First-principles data

| Crystal | Space group | experiment | Theory | Electrical resistivity at 300 K [μΩ cm] |
|---|---|---|---|---|
| Cu2Zn3 | P-3m1 | Cu0.4Zn0.6 (alloy, γ, I-43m): resistivity 12 μΩ cm (298 K, approximate, read from composition curve) | GGA-PBEsol | 10.7 |
| SrPdP | P63/mmc | - | GGA-PBEsol | 29.5 |
| BaCaPtAl | R3m | - | r2SCAN meta-GGA | 76.6 |
| Ca2PtCu3 | R-3m | - | GGA-PBEsol | 20.9 |
| RhAl₃ | Cmcm | - | r2SCAN meta-GGA | 12.4 |
| HfTi2NbN4 | P3m1 | - | r2SCAN meta-GGA | 66.9 |
| Mg₃Zn₂ | P3̄m1 | - | GGA-PBEsol | 8.6 |
| SrNiSi | P4/nmm | - | GGA-PBEsol | 23.3 |